Computed values

According to WC, the copper tantalum oxide CuTa2O6 (P-421m, no. 113) (remark: doubtful: it includes the strain energy of another functional's geometry) has a ΔEf of -2.47 eV per atom.
At the vdW-DF level, the platinum nickel phosphide Pt5NiP (P4/mmm, no. 123) (remark: doubtful: it includes the strain energy of another functional's geometry) shows a ΔEf of -0.07 eV per atom.
According to DFT-r2SCAN, the cadmium zirconium nitride CdZrN2 (P3m1, no. 156) has a ΔEf of -0.93 eV per atom.
According to rSCAN, RbAgF6 (R-3m) (remark: doubtful: it includes the strain energy of another functional's geometry) has a ΔEf of -1.51 eV per atom.
According to DFT-r2SCAN, the gold copper sulfide AuCuS (Cmcm, no. 63) (remark: doubtful: it includes the strain energy of another functional's geometry) has a ΔEf of -0.15 eV per atom.
According to DFT-r2SCAN, the La-Ag-Bi compound La3Ag3Bi4 (I-43d, no. 220) has a ΔEf of -0.76 eV per atom.
According to DFT (LDA), the strontium nickel sulfide SrNiS3 (P63/mmc, no. 194) (remark: doubtful: it includes the strain energy of another functional's geometry) has a ΔEf of -1.00 eV per atom.
At the DFT (LDA) level, AgTlGeF6 (F-43m, no. 216) shows a ΔEf of -2.13 eV per atom.
According to DFT-HSE06, BAl2P2As (P3m1) has a ΔEf of -0.38 eV per atom.
At the DFT-HSE06 level, Tl2TiFCl4 (P4/mmm, no. 123) shows a ΔEf of -1.81 eV per atom.
According to DFT-r2SCAN, Zr2PtSiGe (I4/m, no. 87) has a ΔEf of -0.99 eV per atom.
At the DFT-r2SCAN level, Al3Ga2P2As3 (Cm, no. 8) shows a ΔEf of -0.59 eV per atom.
According to DFT-r2SCAN, the Sr-Ga compound SrGa6 (Pm-3m, no. 221) has a ΔEf of -0.01 eV per atom.
According to DFT-PBEsol, Nb4CrOsB4 (P4/m) has a ΔEf of -0.68 eV per atom.
According to DFT (LDA), the gold copper antimonide AuCuSb (F-43m, no. 216) has a ΔEf of 0.08 eV per atom.
At the HSE06+D3(BJ) level, NbSn2S6 (C2/m) shows a ΔEf of -0.75 eV per atom.
According to MACE-MPA-0 (machine-learned potential), Sr2CoGe (R3m) has a ΔEf of -0.25 eV per atom.
At the DFT-PBEsol level, Fe2P-type Pt2Ge shows a ΔEf of -0.38 eV per atom.
At the DFT-HSE06 level, the La-Y-Ni-Ga compound LaYNi4Ga2 (P-6m2, no. 187) shows a ΔEf of -0.56 eV per atom.
According to DFT-PBEsol, Cs2PF6 (Fm-3m, no. 225) has a ΔEf of -2.52 eV per atom.
At the DFT-PBEsol level, the indium gallium aluminum phosphide InGa2AlP4 (I-4, no. 82) shows a ΔEf of -0.39 eV per atom.
At the DFT-PBEsol level, Ti15Ru (Pm-3m) shows a ΔEf of -0.04 eV per atom.
According to MACE-MPA-0 (machine-learned potential), beta-Ti3Au has a ΔEf of -0.36 eV per atom.
According to DFT-r2SCAN, the Co-Ti-Mn-Ga compound Co8TiMn3Ga4 (Pm-3m, no. 221) has a ΔEf of -0.31 eV per atom.